DFT results

Cs2KTbCl6 [Fm-3m]
functional: r2SCAN0
remark: 4f levels left out
theoretical direct band gap: 7.62 eV

LiLaP2Se6 [R3]
functional: r2SCAN+D4
magnetic moment per atom: 0.00 Bohr magnetons per atom

LaPd2As2 [I4/mmm]
functional: DFT-r2SCAN
ΔHf: -0.99 eV/atom

PtSnS [Pca21]
functional: DFT-PBE
density: 9.63 g cm⁻³
crystal binding energy relative to isolated atoms: 4.49 eV/atom
expt.: PtSnS (orthorhombic): density = 10.06 g/cm³ (X-ray density)

Ce3Ni13B2 [P6/mmm]
functional: DFT-r2SCAN
magnetic moment per atom: 0.01 Bohr magnetons per atom

LiFeF4 [C2]
functional: r2SCAN+U
ΔHf: -2.80 eV/atom

SbI [C2/m]
functional: optB86b-vdW
ΔHf: -0.19 eV/atom

CsMn3Te4 [P2]
functional: DFT-PBE
magnetic moment per atom: 0.50 Bohr magnetons per atom

KMnGa2As [P4/nmm]
functional: PBE with spin-orbit coupling in second variation
μ_orb(PBE) of the highest-moment atom: 0.026 μ_B

BeAl2O4 [Fd-3m]
functional: PBE0
magnetic moment per atom: 0.00 Bohr magnetons per atom

K3Tl7Cl10 [Cm]
functional: r2SCAN+rVV10
ΔHf: -1.46 eV/atom

Be3HCl5 [Cc]
functional: DFT-HSE06
theoretical direct band gap: 7.67 eV

LiAgGa2S4 [I-4]
functional: DFT-PBE
magnetic moment per atom: 0.00 Bohr magnetons per atom

sulvanite Cu3NbTe4 [P-43m]
functional: DFT-r2SCAN
density: 6.22 g cm⁻³
crystal binding energy relative to isolated atoms: 3.76 eV/atom

Fr3Ni2Cl7 [Cmmm]
functional: r2SCAN+U
magnetic moment per atom: 0.00 Bohr magnetons per atom

Cs2MnSe4 [I-42d]
functional: DFT-r2SCAN
max. atomic moment: 4.19 μ_B
magnetisation μ0M: 0.00 T
energy of the lowest non-ferromagnetic order relative to the ferromagnetic state: -34 meV per magnetic atom

NaCuFe2Te3S [Cm]
functional: DFT-r2SCAN
magnetic moment per atom: 0.00 Bohr magnetons per atom

Sr2NiIrO6 [C2/m]
functional: r2SCAN+U
density: 7.12 g cm⁻³
signed distance to the hull of all other phases (positive above): -39 meV/atom

Li2OsVO6 [R3]
functional: r2SCAN+U
max. atomic moment: 1.02 μ_B
magnetisation μ0M: 0.00 T
energy of the lowest non-ferromagnetic order relative to the ferromagnetic state: -106 meV per magnetic atom

WO2Br2 [Cc]
functional: optB86b-vdW
theoretical electronic band gap: 0.97 eV

BeHCl [C2221], orbitals: Be Cl H
functional: r2SCAN+rVV10
theoretical electronic band gap of an unsupported layer: 6.18 eV

MoFe6Al [P4/mmm]
functional: DFT-r2SCAN
ΔHf: 0.00 eV/atom

Ba3PdSe5 [P21/m]
functional: r2SCAN+rVV10
ΔHf: -1.63 eV/atom

Pd3Zn [I4/mmm]
functional: DFT-r2SCAN
incompressibility: 170 GPa

Sm2O3 [R-3c]
functional: DFT-HSE06
remark: 4f moments left out
magnetic moment per atom: 0.00 Bohr magnetons per atom

EuHgPb [P63mc]
functional: DFT-r2SCAN
incompressibility: 43 GPa

TlAuTe3 [C2/c]
functional: DD-r2SCANH with spin-orbit coupling
theoretical electronic band gap: 0.81 eV

AgCuI2 [P-42m]
functional: r2SCAN+rVV10
magnetic moment per atom: 0.00 Bohr magnetons per atom

K2Al2As2O7 [Cm]
functional: DFT-HSE06
theoretical direct band gap: 4.99 eV

Ba2La2Cu2ZnSiO10 [Fmm2]
functional: DFT-r2SCAN
magnetic moment per atom: 0.00 Bohr magnetons per atom

La3Ir5Si [C2/m]
functional: DFT-PBE
mean atomic volume: 19.0 A^3/atom

Fe5Co4Si3 [P-3m1]
functional: DFT-r2SCAN
magnetic moment per atom: 1.33 Bohr magnetons per atom